Calculated properties

Task: estimate the r²SCAN on HSE06 geometries result for Co on the Sn site in rutile stannic oxide (P4₂/mnm, tetragonal) (charge 0, spin 1/2, about D2h symmetry, nucleus: Sn with 6 O at 2.06 to 2.09 Å, 3.68 Å from the atom with the most spin, mean of 4 alike) (remark: the isotropic part lacks core polarization).
Answer: isotropic ¹¹⁹Sn hyperfine coupling a -22.4 MHz and axial ¹¹⁹Sn hyperfine coupling b (A∥ = a + 2b) -0.55 MHz

Q: What does hybrid DFT (HSE06) give for C on the O site adjacent to Sn on the Hf site in monoclinic hafnia (P2₁/c, monoclinic) (charge -1, spin 1/2, on the O site with 4 Hf at a mean 2.20 Å, about C1 symmetry, nucleus: Sn with 5 O at 2.05 to 2.34 Å and 1 C at 2.06 Å, part of the defect, 2.06 Å from the atom with the most spin) (remark: this charge is never the stable one; the isotropic part lacks core polarization)?
A: The isotropic ¹¹⁹Sn hyperfine coupling a is 628 MHz and the axial ¹¹⁹Sn hyperfine coupling b (A∥ = a + 2b) is -8.38 MHz.